r2SCAN+rVV10 run on C₁₂H₁₈Cl₄N₂OZn [P-1] finished: C 2p orbital occupancy per atom = 2.9, occupied C 2p band centre relative to the VBM = -4.00 eV, O 2p orbital occupancy per atom = 5.0, occupied O 2p band centre relative to the VBM = -4.15 eV, Cl 3p orbital occupancy per atom = 5.7, occupied Cl 3p band centre relative to the VBM = -1.40 eV
r2SCAN+rVV10 run on La₃Pt₂ [R-3m] finished: magnetic moment = 0.06 μ_B/atom
DFT (r2SCAN) run on GeMgSc [Pnma] finished: calculated band gap = 0.00 eV
DFT (r2SCAN) run on CaCoAgGe [P4/nmm] finished: σ_abs/V for a small spherical nanoparticle in water at λ = 400–700 nm = 23 μm²/μm³, σ_abs/V for a small spherical nanoparticle in water at λ = 700–1350 nm = 7.8 μm²/μm³
DFT (r2SCAN) run on GeInRh₂ [Pmmn] finished: spectral reflectance R(λ) at 450 nm = 46 %, spectral reflectance R(λ) at 550 nm = 54 %, spectral reflectance R(λ) at 633 nm = 54 %, spectral reflectance R(λ) at 650 nm = 54 %
DFT (r2SCAN) run on Ni₂P₂Sc [P4/nmm] finished: density of states at the Fermi energy = 0.34 per eV per atom
r2SCAN+rVV10 run on C6H2N10O10 [P21/c] finished: VB1–VB2 splitting = 0.00 eV
DFT (r2SCAN) run on HfCr2Al4 [I4/mmm] finished: E_f = -0.27 eV/atom
r2SCAN+U shifted to the HSE06 gap run on rhombohedral B₄Cr₃GdO₁₂ finished: real part of the refractive index at 589 nm with the electric field perpendicular to c = 1.95, n_c(589 nm) = 1.87
DFT (r2SCAN) run on Ag₄Se₅Te [I4/m] finished: unscreened Drude plasma energy = 4.02 eV, lowest principal unscreened plasma frequency = 3.47 eV, lowest plasmon frequency = 16.38 eV, percentage of solar radiation absorbed by an opaque slab = 40 %, daylight transmission at 10 nm thickness = 24 %, spectral width of the hyperbolic regime = 0.27 eV
hybrid DFT (HSE06) run on Mg7SCl12 [R-3] finished: calculated minimum direct band gap = 6.14 eV, bandgap calculated with spin–orbit coupling (SOC) = 6.13 eV
DFT (r2SCAN) run on Mg2In9Ga [P4/mmm] (remark: metallic, and in good metals electrons carry most of the heat) finished: B/G = 6.47, longitudinal speed of sound = 2.87 km/s, transverse sound velocity = 1.03 km/s, average acoustic velocity = 1.17 km/s, θ_D = 120 K, minimum lattice thermal conductivity = 0.33 W m⁻¹ K⁻¹
r2SCAN+rVV10 run on MnRb₃S₃ [P2₁/c] finished: average QTAIM charge of Rb = 0.80 e, average QTAIM charge of Mn = 1.20 e, average QTAIM charge of S = -1.20 e
DFT (r2SCAN) run on LaPdSn [Pnma] finished: spectral reflectance R(λ) at 450 nm = 44 %, spectral reflectance R(λ) at 550 nm = 48 %, spectral reflectance R(λ) at 633 nm = 43 %, spectral reflectance R(λ) at 650 nm = 43 %
DFT (r2SCAN) run on Na₄O₈Pt₃Rh [C2/m] finished: nearest-neighbour Pt–O distance = 2.02 Å, nearest-neighbour Rh–O distance = 2.02 Å, nearest-neighbour Na–O distance = 2.25 Å
r2SCAN+rVV10 run on KYTe2 [R-3m] finished: zz component of the K electric-field-gradient tensor in its principal axis system = -0.86 ×10²¹ V/m², η of the EFG at K = 0.00, K quadrupolar coupling magnitude = 1.26 MHz, maximum potassium nuclear quadrupole resonance (NQR) frequency = 0.630 MHz, zz component of the Y electric-field-gradient tensor in its principal axis system = 0.042 ×10²¹ V/m², η of the EFG at Y = 0.00
r2SCAN+rVV10 run on Bi₄PaScSr₂ [P2/m] finished: E_f = -0.83 eV/atom
DFT (r2SCAN) run on RuS₃U [Pnma] finished: E above hull = 4 meV/atom, cohesion energy = 5.43 eV/atom, volumetric mass density = 7.89 g/cm³, energy of formation including the spin-orbit interaction = -1.303 eV/atom
r2SCAN+rVV10 run on Cl₆HgKY [P-31c] finished: average QTAIM atomic volume of K = 21.7 Å³, average QTAIM atomic volume of Y = 13.9 Å³, average QTAIM atomic volume of Hg = 19.7 Å³, average QTAIM atomic volume of Cl = 34.7 Å³
DFT (r2SCAN) run on Mg4B6O12S [I-43m] finished: B/G = 2.23, longitudinal speed of sound = 9.97 km/s, transverse sound velocity = 5.28 km/s, average acoustic velocity = 5.90 km/s, θ_D = 820 K, minimum lattice thermal conductivity = 2.5 W m⁻¹ K⁻¹
DFT (r2SCAN) run on MnSb₅U₃ [P6₃/mcm] finished: magnetic moment = 1.33 μ_B/atom
DFT (r2SCAN) run on Ca₂P₂Zn [Cmc2₁] finished: C11 = 141 GPa, C12 = 37.1 GPa, C13 = 32.9 GPa, C22 = 100 GPa, C23 = 40.4 GPa, C33 = 78.1 GPa
DFT (r2SCAN) run on MnSc3Hf3N8 [R-3m] finished: logarithmic derivative of the magnetic moment with respect to volume = 0.47, bulk modulus under hydrostatic loading = 224 GPa
DFT (r2SCAN) run on FeV₃Zr₂ [R-3m] finished: local magnetic moment on V = 0.70 μB, local magnetic moment on Fe = -1.85 μB